Computed values

r2SCAN predicts that Li6Tl3In (P21/m) has an interband part of Im ε(ω) at a photon energy of 0.5 eV of 104, an interband part of Im ε(ω) at a photon energy of 0.75 eV of 80, an interband part of Im ε(ω) at a photon energy of 1 eV of 53, an interband part of Im ε(ω) at a photon energy of 1.25 eV of 39, an interband part of Im ε(ω) at a photon energy of 1.5 eV of 35 and an interband part of Im ε(ω) at a photon energy of 2 eV of 17.
r2SCAN+rVV10 predicts that RbK3Na2Bi2 (P3m1) has an electron density-of-states effective mass of 0.10 m₀, an effective conduction band density of states (300 K) of 8.4e+17 cm⁻³, a gap to the next-higher conduction band of 1.74 eV, a m_h* of 1.9 m₀, a density of states effective mass of holes of 3.0 m₀ and an effective density of states in the valence band at 300 K of 1.3e+20 cm⁻³.
r2SCAN predicts that La₂LuSbO₇ (Imma, orthorhombic) has an O 2p PDOS per atom integrated over occupied states of 4.9 and a barycentre of the filled part of the O 2p band referenced to the valence band edge E_v of -2.34 eV.
r2SCAN+rVV10 predicts that BiPtTe (Pmn21) has an interband part of Im ε(ω) at a photon energy of 0.5 eV of 30, an interband part of Im ε(ω) at a photon energy of 0.75 eV of 21, an interband part of Im ε(ω) at a photon energy of 1 eV of 16, an interband part of Im ε(ω) at a photon energy of 1.25 eV of 20, an interband part of Im ε(ω) at a photon energy of 1.5 eV of 21 and an interband part of Im ε(ω) at a photon energy of 2 eV of 24.